Simulation summary

With r2SCAN, we obtain for a neutral Ni vacancy (site 5 of 7) in PtNi14Cu in Amm2 (48-atom cell, from the pure elements) a defect formation energy of 1.68 eV.